Calculated properties

monoclinic ZrO₂(010) sandwiched between TiN(001) electrodes with an excess of 5.5 O atoms/nm², interstitial O (4.3 Å into the monoclinic ZrO2(010) from the electrode's outer plane; nearest its centre are O at 0.0 Å, Zr at 2.1 Å and Zr at 2.1 Å) in a stack | PBEsol on r2SCAN geometries (remark: atoms' shifts narrowly missed their lab check; one small model of the interface; includes a wider rearrangement of the stack) | initial-state O 1s binding-energy shift caused by the defect (one atom 2.8 Å from the defect's centre, the highest in value of 3 sorts there) 0.34 eV | initial-state O 1s binding-energy shift caused by the defect (one atom 3.0 Å from the defect's centre) 0.17 eV | initial-state O 1s binding-energy shift caused by the defect (one atom 3.1 Å from the defect's centre) -0.37 eV | initial-state Zr 3d binding-energy shift caused by the defect (one atom 3.3 Å from the defect's centre) -0.06 eV | initial-state O 1s binding-energy shift caused by the defect (one atom 3.4 Å from the defect's centre) 0.01 eV | initial-state O 1s binding-energy shift caused by the defect (mean over 2 atoms 3.5 Å from the defect's centre, the lower in value of 2 sorts there) -0.16 eV
HfO₂/Ge(001), Ge dangling bond (backed by three Ge) with added F (charge 0; at the interface; nearest its centre are F at 0.9 Å, Ge at 0.9 Å and Ge at 2.7 Å) in a stack | PBEsol on HSE06 geometries (remark: atoms' shifts narrowly missed their lab check; one small model of the interface) | initial-state O 1s binding-energy shift caused by the defect (one atom 3.5 Å from the defect's centre, the higher in value of 2 sorts there) 0.01 eV | initial-state Ge 2p binding-energy shift caused by the defect (one atom 3.5 Å from the defect's centre) 0.01 eV | initial-state O 1s binding-energy shift caused by the defect (one atom 3.6 Å from the defect's centre) -0.09 eV | initial-state O 1s binding-energy shift caused by the defect (one atom 3.7 Å from the defect's centre) -0.08 eV | initial-state O 1s binding-energy shift caused by the defect (one atom 3.8 Å from the defect's centre, the lower in value of 2 sorts there) -0.02 eV | initial-state O 1s binding-energy shift caused by the defect (one atom 3.8 Å from the defect's centre, the higher in value of 2 sorts there) 0.11 eV
SiO₂/4H-SiC(112̄0), C vacancy (charge +2; 0.8 Å into the 4H-SiC from the interface; nearest its centre are O at 0.3 Å, Si at 1.7 Å and Si at 1.9 Å) in a stack | PBEsol on HSE06 geometries (remark: atoms' shifts narrowly missed their lab check; one small model of the interface; atoms move off their sites) | initial-state O 1s binding-energy shift caused by the defect (one atom 0.3 Å from the defect's centre) 2.66 eV | initial-state Si 2p binding-energy shift caused by the defect (one atom 1.7 Å from the defect's centre) 2.10 eV | initial-state Si 2p binding-energy shift caused by the defect (one atom 1.9 Å from the defect's centre) 1.91 eV | initial-state Si 2p binding-energy shift caused by the defect (one atom 2.0 Å from the defect's centre) 1.75 eV | initial-state O 1s binding-energy shift caused by the defect (mean over 2 atoms 2.6 Å from the defect's centre) 1.40 eV | initial-state O 1s binding-energy shift caused by the defect (one atom 2.7 Å from the defect's centre) 0.99 eV
SiO₂/Si(110), Si dangling bond (backed by two O and one Si) with added NH2 (charge 0; 1.7 Å into the amorphous SiO2 from the interface; nearest its centre are N at 0.3 Å, H at 1.1 Å and H at 1.1 Å) in a stack | PBEsol on HSE06 geometries (remark: atoms' shifts narrowly missed their lab check; one small model of the interface) | initial-state O 1s binding-energy shift caused by the defect (one atom 4.3 Å from the defect's centre) 0.06 eV
amorphous Al₂O₃ film with Mo(110) top and bottom electrodes and 6.2 × 10¹⁴ cm⁻² of extra oxygen, O vacancy (1.2 Å outside the electrode's outer plane; nearest its centre are Mo at 1.8 Å, Mo at 2.0 Å and Al at 2.2 Å) in a stack | PBEsol on r2SCAN geometries (remark: atoms' shifts narrowly missed their lab check; one small model of the interface; the stack has a lower, rebuilt form) | initial-state O 1s binding-energy shift caused by the defect (one atom 2.8 Å from the defect's centre, the lower in value of 2 sorts there) -0.01 eV | initial-state O 1s binding-energy shift caused by the defect (one atom 2.8 Å from the defect's centre, the higher in value of 2 sorts there) 0.11 eV | initial-state O 1s binding-energy shift caused by the defect (one atom 2.9 Å from the defect's centre) -0.21 eV | initial-state O 1s binding-energy shift caused by the defect (one atom 3.0 Å from the defect's centre) -0.05 eV | initial-state Al 2p binding-energy shift caused by the defect (one atom 3.2 Å from the defect's centre) 0.06 eV | initial-state Al 2p binding-energy shift caused by the defect (one atom 3.4 Å from the defect's centre) -0.05 eV
a-Al₂O₃/a-In₃GaZn₂O₈ stack, O vacancy (charge +2; 0.4 Å into the amorphous Al2O3 from the interface; nearest its centre are O at 1.8 Å, Zn at 1.9 Å and Al at 2.4 Å) in a stack | PBEsol on HSE06 geometries (remark: atoms' shifts narrowly missed their lab check; one small model of the interface; includes a wider rearrangement of the stack) | initial-state O 1s binding-energy shift caused by the defect (one atom 3.2 Å from the defect's centre, the higher in value of 2 sorts there) 0.56 eV | initial-state In 3d binding-energy shift caused by the defect (one atom 3.3 Å from the defect's centre) 0.23 eV | initial-state O 1s binding-energy shift caused by the defect (mean over 2 atoms 3.3 Å from the defect's centre) 0.10 eV | initial-state O 1s binding-energy shift caused by the defect (one atom 3.4 Å from the defect's centre) 0.15 eV
monoclinic HfO2(001) on amorphous SiO2, O vacancy (charge 0; 0.7 Å into the monoclinic HfO2 from the interface; nearest its centre are Hf at 1.7 Å, Hf at 1.7 Å and O at 2.4 Å) in a stack | PBEsol on HSE06 geometries (remark: atoms' shifts narrowly missed their lab check; one small model of the interface) | initial-state O 1s binding-energy shift caused by the defect (one atom 2.8 Å from the defect's centre) 0.15 eV | initial-state Si 2p binding-energy shift caused by the defect (one atom 2.9 Å from the defect's centre) 0.05 eV | initial-state O 1s binding-energy shift caused by the defect (one atom 2.9 Å from the defect's centre) 0.07 eV | initial-state Si 2p binding-energy shift caused by the defect (one atom 3.0 Å from the defect's centre) 0.23 eV | initial-state O 1s binding-energy shift caused by the defect (one atom 3.1 Å from the defect's centre) 0.04 eV | initial-state O 1s binding-energy shift caused by the defect (one atom 3.3 Å from the defect's centre, the lower in value of 2 sorts there) -0.08 eV
single-layer MoS₂ with an amorphous Al₂O₃ overlayer, O dangling bond (backed by two Al) (charge +1; 0.1 Å into the amorphous Al2O3 from the interface; nearest its centre are O at 0.0 Å, S at 1.5 Å and Al at 1.9 Å) in a stack | PBEsol on HSE06+D3(BJ) geometries (remark: atoms' shifts narrowly missed their lab check; one small model of the interface; includes a wider rearrangement of the stack; atoms move off their sites; the defect has rebonded away from its first site) | initial-state O 1s binding-energy shift caused by the defect (one atom 0.0 Å from the defect's centre) 1.76 eV | initial-state S 2p binding-energy shift caused by the defect (one atom 1.5 Å from the defect's centre) 2.42 eV | initial-state Al 2p binding-energy shift caused by the defect (one atom 1.9 Å from the defect's centre) 0.74 eV | initial-state O 1s binding-energy shift caused by the defect (one atom 2.6 Å from the defect's centre) 0.52 eV | initial-state O 1s binding-energy shift caused by the defect (one atom 2.7 Å from the defect's centre) 0.55 eV | initial-state O 1s binding-energy shift caused by the defect (one atom 2.8 Å from the defect's centre) 0.31 eV
monoclinic HfO₂(001) sandwiched between Ti₃AlC(001) electrodes, interstitial C (0.5 Å outside the electrode's outer plane; nearest its centre are C at 0.0 Å, Al at 2.0 Å and Al at 2.0 Å) in a stack | PBEsol on r2SCAN geometries (remark: atoms' shifts narrowly missed their lab check; one small model of the interface; the stack's own moments are left out) | initial-state O 1s binding-energy shift caused by the defect (one atom 2.9 Å from the defect's centre, the higher in value of 2 sorts there) -0.10 eV | initial-state O 1s binding-energy shift caused by the defect (mean over 2 atoms 3.1 Å from the defect's centre) -0.01 eV | initial-state C 1s binding-energy shift caused by the defect (mean over 2 atoms 3.2 Å from the defect's centre) -0.01 eV | initial-state O 1s binding-energy shift caused by the defect (one atom 3.2 Å from the defect's centre) -0.11 eV | initial-state Hf 4f binding-energy shift caused by the defect (one atom 3.3 Å from the defect's centre) 0.08 eV | initial-state Ti 2p binding-energy shift caused by the defect (mean over 2 atoms 3.8 Å from the defect's centre) -0.03 eV
TiN(001)/m-HfO₂(010)/TiN(001) stack, interstitial C (2.1 Å into the monoclinic HfO2(010) from the electrode's outer plane; nearest its centre are C at 0.0 Å, Ti at 1.9 Å and Hf at 2.1 Å) in a stack | PBEsol on r2SCAN geometries (remark: atoms' shifts narrowly missed their lab check; one small model of the interface; the stack has a lower, rebuilt form; includes a wider rearrangement of the stack; atoms move off their sites) | initial-state O 1s binding-energy shift caused by the defect (one atom 3.2 Å from the defect's centre) -0.38 eV | initial-state O 1s binding-energy shift caused by the defect (one atom 3.4 Å from the defect's centre) -0.76 eV | initial-state Ti 2p binding-energy shift caused by the defect (one atom 3.6 Å from the defect's centre) 0.08 eV
HfO₂/Si(001), Si vacancy (charge 0; 0.4 Å into the Si from the interface; nearest its centre are O at 2.0 Å, Si at 2.1 Å and Si at 2.2 Å) in a stack | PBEsol on HSE06 geometries (remark: atoms' shifts narrowly missed their lab check; one small model of the interface) | initial-state O 1s binding-energy shift caused by the defect (one atom 2.0 Å from the defect's centre) -1.38 eV | initial-state Si 2p binding-energy shift caused by the defect (one atom 2.1 Å from the defect's centre) 1.15 eV | initial-state Si 2p binding-energy shift caused by the defect (one atom 2.2 Å from the defect's centre) 0.39 eV | initial-state O 1s binding-energy shift caused by the defect (one atom 2.4 Å from the defect's centre) 0.14 eV | initial-state Si 2p binding-energy shift caused by the defect (one atom 3.1 Å from the defect's centre) -0.30 eV | initial-state Hf 4f binding-energy shift caused by the defect (one atom 3.4 Å from the defect's centre) -0.30 eV
SiO2 on relaxed Si0.25Ge0.75(001), Ge dangling bond (backed by two Si and one Ge) (charge -1; 0.9 Å into the Si0.25Ge0.75 from the interface; nearest its centre are Ge at 0.0 Å, Si at 2.4 Å and Si at 2.5 Å) in a stack | PBEsol on HSE06 geometries (remark: atoms' shifts narrowly missed their lab check; one small model of the interface; the alloy is an ordered stand-in) | initial-state O 1s binding-energy shift caused by the defect (one atom 4.1 Å from the defect's centre) -0.28 eV | initial-state Ge 2p binding-energy shift caused by the defect (one atom 4.1 Å from the defect's centre) -0.29 eV | initial-state Si 2p binding-energy shift caused by the defect (mean over 2 atoms 4.2 Å from the defect's centre) -0.30 eV